Simulation summary

r2SCAN gives a substitutionally disordered alloy of Ga0.767Mn0.233Ni [#221] a mean absolute spin magnetic moment within Mn atomic spheres of 3.75 Bohr magnetons and a mean absolute spin magnetic moment within Ni atomic spheres of 0.23 Bohr magnetons.

r2SCAN gives a random alloy of Mn0.233Zn0.767Ni [Pm-3m] (remark: The cell didn't keep the structure that is given, since it was strained by 9%, so its values are those of a distorted form) a mean absolute spin magnetic moment within Mn atomic spheres of 3.66 Bohr magnetons and a mean absolute spin magnetic moment within Ni atomic spheres of 0.25 Bohr magnetons.